Calculated properties

orthorhombic CaBiO2I (space group Cmcm, #63), (1 1 0) surface, film thickness 10.5 Å | r2SCAN meta-GGA | electron affinity (EA) 2.01 eV
monoclinic CaFeO2Cl (space group C2/m, #12), (1 0 0) surface, film thickness 14.1 Å | HSE03 (remark: not the ground state; doubtful: this k-mesh is coarse for a metal) | electron affinity (EA) 4.82 eV
rhombohedral CrCl3 (space group R-3, #148), free-standing 2D crystal, number of layers: 2 | DFT-LDA | electron affinity (EA) 5.16 eV
orthorhombic ScAgSnS3 (space group Cmcm, #63), (0 1 0) surface, film thickness 13.7 Å | GAM | electron affinity (EA) 3.98 eV
tetragonal AgBSe2 (space group I-42d, #122), (1 1 0) surface, film thickness 4.0 Å | TM | electron affinity (EA) 3.66 eV
orthorhombic HRhS2 (space group Pmn2_1, #31), free-standing 2D crystal, number of layers: 2 | DFT-LDA | electron affinity (EA) 4.93 eV
monoclinic Hf2ZrTiSe8 (space group C2/m, #12), free-standing 2D crystal, layer count 1 | rVV10 | electron affinity (EA) 5.39 eV
tetragonal PbSn4SeTe4 (space group I4/mmm, #139), (1 0 0) surface, film thickness 8.8 Å | r2SCAN meta-GGA | electron affinity (EA) 3.93 eV
CdZn4SSe4 (space group I-4m2), (100) surface, 4.0 Å film | DFT (PBEsol) | electron affinity (EA) 3.48 eV
V2Cr2GaSe8 (space group Imm2), (110) surface, 5.0 Å film | HSEsol (remark: doubtful: this k-mesh is coarse for a metal) | electron affinity (EA) 5.21 eV
CdI2, sheet | HSE06 hybrid DFT | electron affinity (EA) 3.56 eV
rhombohedral ZnReF6 (space group R-3, #148), (11-20) surface, film thickness 5.2 Å | r2SCAN meta-GGA | electron affinity (EA) 4.20 eV